DFT results

LAK on r²SCAN geometries predicts that rutile GeO2 (P42/mnm) containing 2.2×10²¹ cm⁻³ substitutional Sb on Ge sites (6.25% site fraction) (periodically repeated neutral dopants, lattice constants fixed at the undoped r2SCAN values, no SOC) (remark: the same calculation in HSE06 missed its lab check) has a Drude effective mass in the c direction of the dopant-free host with the same number of electrons in rigid bands of 0.488 m_e and a m*_opt ⊥ c (undoped host, rigid bands, same n) of 0.592 m_e.

TASK on r²SCAN geometries gives Si3Ge:Te (P-4m2, [Te] = 3.8×10²⁰ cm⁻³, 3.12% of Ge sites) (neutral dopants arranged periodically in an ordered alloy, fixed undoped r2SCAN cell, without spin-orbit interaction) (remark: the same calculation in HSE06 missed its lab check) a Drude effective mass in the c direction of the dopant-free host with the same number of electrons in rigid bands of 0.404 m_e and a m*_opt ⊥ c (undoped host, rigid bands, same n) of 0.450 m_e.

r2SCAN gives CdS:Br (wurtzite, P6₃mc) with Br replacing 2.78% of the S atoms (5.5×10²⁰ cm⁻³) (neutral dopants in a periodic supercell, lattice constants fixed at the undoped r2SCAN+rVV10 values, without SOC) (remark: the same calculation in HSE06 missed its lab check) a Drude effective mass in the c direction of the dopant-free host with the same number of electrons in rigid bands of 0.354 m_e and a m*_opt ⊥ c (undoped host, rigid bands, same n) of 0.387 m_e.

LAK on r²SCAN geometries predicts that Zn2SnO4 (P4122) with Ta replacing 12.5% of the Sn atoms, i.e. 1.5×10²¹ Ta atoms per cm³ (periodically repeated neutral dopants, lattice constants fixed at the undoped r2SCAN values, no SOC) (remark: the same calculation in HSE06 missed its lab check) has a Drude effective mass in the c direction of the dopant-free host with the same number of electrons in rigid bands of 0.460 m_e and a m*_opt ⊥ c (undoped host, rigid bands, same n) of 0.470 m_e.

LAK on r²SCAN geometries gives InAlP2 (P-4m2) with Cd on 6.25% of the In sites (6.8×10²⁰ cm⁻³) (ordered alloy, periodic array of neutral dopants, at the undoped r2SCAN lattice, no spin-orbit coupling) (remark: the same calculation in HSE06 missed its lab check) a m_opt,c of the pristine host under rigid-band hole doping to the same carrier concentration of 0.775 m_e and a conductivity effective mass perpendicular to c for the undoped host with rigid bands at the same hole concentration of 0.668 m_e.